Calculated properties

Task: estimate the transition-state theory on RPBE//r2SCAN+rVV10 result for the reaction Ge-H* + ZrCl4 → Ge-Cl* + ZrHCl3 (ligand's swap with surface hydrogen) on Ge(100)-(2×1), with one H on each dimer atom (1.28 nm² cell) (remark: not checked against measurements).
Answer: log₁₀ of the rate of crossing the barrier from the gas, per free site, in s⁻¹, at p = 1 Torr and T = 100 °C -19.5, log₁₀ of the rate of crossing the barrier from the gas, per free site, in s⁻¹, at p = 1 Torr and T = 200 °C -15.2, log₁₀ of the rate of crossing the barrier from the gas, per free site, in s⁻¹, at p = 1 Torr and T = 300 °C -12.3 and log₁₀ of the rate of crossing the barrier from the gas, per free site, in s⁻¹, at p = 1 Torr and T = 400 °C -10.3

Task: estimate the transition-state theory on RPBE//r2SCAN+rVV10 result for the reaction O-InEt2* + NH3 → O-InEt(NH2)* + C2H6 (co-reactant's ligand exchange; following O-H* + InEt3 → O-InEt2* + C2H6; the grafted In is bonded to one O and one OH of the surface) on (101)-oriented alpha-cristobalite SiO<sub>2</sub> with a silanol number of 4.9 OH/nm2 (all single silanols) (1.63 nm² supercell) (remark: r2SCAN+rVV10 missed its lab check on barriers; a lower path may exist).
Answer: base-10 logarithm of the forward reaction rate (s⁻¹ per vacant site) for the gaseous reactant at 1 Torr and 100 °C -7.4, base-10 logarithm of the forward reaction rate (s⁻¹ per vacant site) for the gaseous reactant at 1 Torr and 200 °C -5.3, base-10 logarithm of the forward reaction rate (s⁻¹ per vacant site) for the gaseous reactant at 1 Torr and 300 °C -3.9, base-10 logarithm of the forward reaction rate (s⁻¹ per vacant site) for the gaseous reactant at 1 Torr and 400 °C -2.8, log10 k for the surface reaction of the adsorbed reactant (k in s⁻¹, 100 °C) -4.3 and log10 k for the surface reaction of the adsorbed reactant (k in s⁻¹, 200 °C) -0.6

Task: estimate the transition-state theory on RPBE//r2SCAN+rVV10 result for the etch step (*Si)2SiCl2 + HCl(g) → (*Si)SiCl3 + *SiH (HCl breaking the Si-Si back bond; once the site has reacted with 1 HCl) on (100) surface of Si<sub>0.5</sub>Ge<sub>0.5</sub> in the 2×1 reconstruction with one Cl at each end of every dimer (Si site with initial bond lengths Si–Cl 2.06 and 2.07 Å, Si–Si 2.36 and 2.38 Å, cleavage of the 2.38 Å bond, 1.22 nm² surface cell) (remark: r2SCAN+rVV10 missed its lab check on barriers; includes the strain of a crowded layer; one random arrangement of the alloy; other bonds change too).
Answer: base-10 logarithm of the reaction rate in s⁻¹ per unoccupied site, starting from the gaseous reactant at 1 Torr and 25 °C -34.1, base-10 logarithm of the reaction rate in s⁻¹ per unoccupied site, starting from the gaseous reactant at 1 Torr and 250 °C -18.5 and base-10 logarithm of the reaction rate in s⁻¹ per unoccupied site, starting from the gaseous reactant at 1 Torr and 600 °C -10.0

Task: estimate the transition-state theory on RPBE//r2SCAN+rVV10 result for the reaction Si2Cl6(g) → Si2Cl5* + Cl* (dissociative adsorption; Si2Cl5 goes to the Si rest atom and Cl to the Si adatom) at an adatom and the nearest rest atom (bare Si and bare Si) on clean Si(111)-(2×2) with adatoms (1.54 nm² surface cell) (remark: r2SCAN+rVV10 missed its lab check on barriers).
Answer: log₁₀ of the rate of crossing the barrier from the gas, per free site, in s⁻¹, at p = 1 Torr and T = 400 °C -7.3, log₁₀ of the rate of crossing the barrier from the gas, per free site, in s⁻¹, at p = 1 Torr and T = 600 °C -5.6, log₁₀ of the rate of crossing the barrier from the gas, per free site, in s⁻¹, at p = 1 Torr and T = 800 °C -4.4 and log₁₀ of the rate of crossing the barrier from the gas, per free site, in s⁻¹, at p = 1 Torr and T = 1000 °C -3.6